Simulation summary

formula & case & theory & remark & result \\
\hline
aqueous reaction of HF₂⁻ with [Al(OH)₃-OSi(OH)₃]⁻ (a cluster representing a silicate of Al) that breaks the Al–O bond & 3 additional explicit waters, etchant concentration 1 mol/L, via initial coordination of the entering group to the metal & PBE0-D3(BJ)/SMD//B3LYP-D4 & this method missed its lab check; continuum solvation is poor at so high a charge; the metal has fewer neighbors than in many solids, so may react far more easily than its film; the metal may hold too few waters; ωB97M-V's barriers on metals are below measured ones; forms with a further bridge, which can be much lower, were left out & largest free energy barrier at 25 °C measured from the reactants or any preceding minimum 47.4 kJ mol⁻¹; log10 of the Eyring rate constant per bond (s⁻¹) at 25 °C and 1 M etchant 4.5 \\
wet-etch step in which HF in water breaks the Si-O bond of the SiO₂ cluster model Si(OSiH₃)(OH)₂-OSiH₃ & no further explicit waters, etchant at 1 mol/L, an alternative to the lowest path found, associative path & DLPNO-CCSD(T)/CBS//B3LYP-D4 plus ωB97M-V/SMD solvation & this method missed its lab check & largest free energy barrier at 25 °C measured from the reactants or any preceding minimum 110.8 kJ mol⁻¹ \\
wet-etch step in which HF in water breaks the Ti-O bond of the TiO₂ cluster model TiF₃-OTi(OH)₃ & 3 additional explicit waters, etchant concentration 1 mol/L, via initial coordination of the entering group to the metal & ωB97M-V/C-PCM//B3LYP-D4 & this method missed its lab check; rough, as its top isn't a saddle; the metal has fewer neighbors than in many solids, so may react far more easily than its film; the metal may hold too few waters; ωB97M-V's barriers on metals are below measured ones; forms with a further bridge, which can be much lower, were left out & largest free energy barrier at 25 °C measured from the reactants or any preceding minimum 71.2 kJ mol⁻¹; log10 of the Eyring rate constant per bond (s⁻¹) at 25 °C and 1 M etchant 0.3 \\
the aqueous cleavage of the Si-N bond of Si(NH2)2-NH in the ring Si(NH2)2NH(SiH2NH) (a cluster model of silicon nitride) by water & 3 further explicit waters, in pure water, an alternative to the lowest path found, associative path & PBE0-D3(BJ)/SMD//B3LYP-D4 & this method missed its lab check; ωB97M-V's Si-N barriers are far below those from measured etch rates & largest free energy barrier at 25 °C measured from the reactants or any preceding minimum 62.0 kJ mol⁻¹ \\
the aqueous cleavage of the Si-O bond of Si(OH)3-OSi(OH)3 (a cluster model of SiO2) by HF2⁻ & 6 further explicit waters, etchant at 1 mol/L, associative path & PBE0-D3(BJ)/SMD//B3LYP-D4 & this method missed its lab check & largest free energy barrier at 25 °C measured from the reactants or any preceding minimum 51.5 kJ mol⁻¹; log10 of the Eyring rate constant per bond (s⁻¹) at 25 °C and 1 M etchant 3.8 \\
wet-etch step in which HF in water breaks the Ga-P bond of the GaP cluster model Ga(OH)₂(H₂O)-PH₂ & 2 additional explicit waters, etchant concentration 1 mol/L, via initial coordination of the entering group to the metal & ωB97M-V/C-PCM//B3LYP-D4 & this method missed its lab check; the metal has fewer neighbors than in many solids, so may react far more easily than its film; the metal may hold too few waters; ωB97M-V's barriers on metals are below measured ones & largest free energy barrier at 25 °C measured from the reactants or any preceding minimum 67.9 kJ mol⁻¹; log10 of the Eyring rate constant per bond (s⁻¹) at 25 °C and 1 M etchant 0.9 \\
wet-etch step in which H₃PO₄ in water breaks the Zr-O bond of the ZrO₂ cluster model Zr(OH)₃-OZr(OH)₃ & pathway other than the lowest located, new ligand first coordinates at the metal center, 3 additional waters treated explicitly, 1 molar etchant & PBE0-D3(BJ)/SMD//B3LYP-D4 & this method missed its lab check; rough, as a constrained structure stands in for a saddle; the metal has fewer neighbors than in many solids, so may react far more easily than its film; the metal may hold too few waters; ωB97M-V's barriers on metals are below measured ones; forms with a further bridge, which can be much lower, were left out & largest free energy barrier at 25 °C measured from the reactants or any preceding minimum 56.8 kJ mol⁻¹ \\
H₃O⁺-mediated hydrolysis of the Si–C bond of the SiC or SiCO model cluster Si(OH)₃-CH₂SiH₃ in water & microsolvated by 6 additional H2O, c(etchant) = 1 mol/L, direct path without an adduct & ωB97M-V/SMD//B3LYP-D4 & this method missed its lab check; probably too high, as the hydronium must stay beside the bond & largest free energy barrier at 25 °C measured from the reactants or any preceding minimum 157.3 kJ mol⁻¹; log10 of the Eyring rate constant per bond (s⁻¹) at 25 °C and 1 M etchant -14.8; log_10 of the per-bond second-order Eyring rate constant (M⁻¹ s⁻¹) at 25 °C in the dilute limit -14.8 \\